Q: What does TM give for rhombohedral Al$_4$BNP$_4$ (space group R3m)?
A: The directional harmonic mean hole mass ⟨1/m$_h$*⟩⁻¹ is 0.421 mₑ.

Task: estimate the mBJ result for orthorhombic Be$_2$S$_5$SnZn$_2$ (space group Imm2).
Answer: directional harmonic mean hole mass ⟨1/m$_h$*⟩⁻¹ 0.719 mₑ

Q: What does DFT-PBEsol give for rhombohedral zinc carbodiimide (ZnCN$_2$) (space group R-3m) (remark: doubtful)?
A: The directional harmonic mean hole mass ⟨1/m$_h$*⟩⁻¹ is 0.865 mₑ.

Task: estimate the SCAN+rVV10 result for monoclinic LaO$_5$Pd$_2$Y (space group Pm) (remark: doubtful).
Answer: directional harmonic mean hole mass ⟨1/m$_h$*⟩⁻¹ 4.288 mₑ

Task: estimate the DFT (r2SCAN) result for SrV2O6 (space group C2/m).
Answer: directional harmonic mean hole mass ⟨1/m$_h$*⟩⁻¹ 1.627 mₑ

Q: What does HSE06+D3(BJ) give for Al2P2SeS5 (space group Cm) (remark: doubtful)?
A: The directional harmonic mean hole mass ⟨1/m$_h$*⟩⁻¹ is 0.517 mₑ.

Q: What does DFT (r2SCAN) give for orthorhombic InNO$_2$Zn$_2$ (space group Cmc2$_1$)?
A: The directional harmonic mean hole mass ⟨1/m$_h$*⟩⁻¹ is 0.350 mₑ.

Task: estimate the DFT (r2SCAN) result for rhombohedral AsI$_6$InNa$_2$ (space group R3).
Answer: directional harmonic mean hole mass ⟨1/m$_h$*⟩⁻¹ 0.206 mₑ

Task: estimate the r2SCAN+D3(BJ)-ATM result for MgLaNO (space group Pmc21) (remark: doubtful).
Answer: directional harmonic mean hole mass ⟨1/m$_h$*⟩⁻¹ 1.067 mₑ

Task: estimate the SCAN result for Au3N (space group Pm-3m).
Answer: directional harmonic mean hole mass ⟨1/m$_h$*⟩⁻¹ 0.191 mₑ

Task: estimate the DFT (LDA) result for rhombohedral Bi$_6$O$_{12}$W (space group R-3).
Answer: directional harmonic mean hole mass ⟨1/m$_h$*⟩⁻¹ 1.070 mₑ

Q: What does DFT (r2SCAN) give for monoclinic CaPb$_2$SSe$_2$SrTe (space group Pm)?
A: The directional harmonic mean hole mass ⟨1/m$_h$*⟩⁻¹ is 0.372 mₑ, the maximum phonon frequency at Γ (simulation cell) is 203.3 cm⁻¹ and the energy relative to the composition-weighted average of SrCaPb$_2$TeS$_3$ and SrCaPb$_2$TeSe$_3$ in their Pm forms is -12.28 meV per atom.

Task: estimate the DFT-PBEsol result for tetragonal BeMgTe$_4$Zn$_2$ (space group P-42m).
Answer: directional harmonic mean hole mass ⟨1/m$_h$*⟩⁻¹ 0.333 mₑ, arithmetic mean of the Voigt and Reuss shear moduli 21.80 GPa, VRH Young's modulus 56.86 GPa, maximum phonon frequency at Γ (simulation cell) 419.8 cm⁻¹, energy relative to the composition-weighted average of BeZn$_3$Te$_4$ and BeMg$_3$Te$_4$ in their P-43m forms 13.90 meV per atom and VRH Poisson's ratio 0.304

Q: What does TASK give for trigonal CaO$_6$PbS (space group P312) (remark: doubtful)?
A: The directional harmonic mean hole mass ⟨1/m$_h$*⟩⁻¹ is 5.122 mₑ.

Task: estimate the PBEsol+U result for tetragonal S$_4$VY (space group I4$_1$/a).
Answer: directional harmonic mean hole mass ⟨1/m$_h$*⟩⁻¹ 1.202 mₑ

Q: What does vdW-DF-cx give for Rb3BiF6 (space group R3) (remark: doubtful)?
A: The directional harmonic mean hole mass ⟨1/m$_h$*⟩⁻¹ is 3.735 mₑ.

Q: What does DFT (r2SCAN) give for K2MgGeSe2S2 (space group C2) (remark: doubtful)?
A: The directional harmonic mean hole mass ⟨1/m$_h$*⟩⁻¹ is 1.377 mₑ.

Q: What does DFT-PBEsol give for tetragonal Al$_4$GaN$_5$ (space group I-4) (remark: doubtful)?
A: The directional harmonic mean hole mass ⟨1/m$_h$*⟩⁻¹ is 0.613 mₑ.

Q: What does mTASK give for monoclinic AgInSeTe (space group Cc)?
A: The directional harmonic mean hole mass ⟨1/m$_h$*⟩⁻¹ is 0.264 mₑ.

Task: estimate the DFT (r2SCAN) result for orthorhombic Hg$_3$MgO$_4$ (space group Cmcm).
Answer: directional harmonic mean hole mass ⟨1/m$_h$*⟩⁻¹ 4.689 mₑ

Task: estimate the DFT (r2SCAN) result for tetragonal CdMg$_2$Te$_4$Zn (space group P-4m2).
Answer: directional harmonic mean hole mass ⟨1/m$_h$*⟩⁻¹ 0.341 mₑ

Q: What does r2SCAN+rVV10 give for rhombohedral HfO$_6$TiZn$_2$ (space group R3)?
A: The directional harmonic mean hole mass ⟨1/m$_h$*⟩⁻¹ is 2.296 mₑ.

Task: estimate the DFT (r2SCAN) result for Pb2MgSnTe4 (space group R-3m).
Answer: directional harmonic mean hole mass ⟨1/m$_h$*⟩⁻¹ 0.138 mₑ

Q: What does DFT (r2SCAN) give for tetragonal Ba$_3$S$_4$Sr (space group P4/mmm)?
A: The directional harmonic mean hole mass ⟨1/m$_h$*⟩⁻¹ is 0.620 mₑ.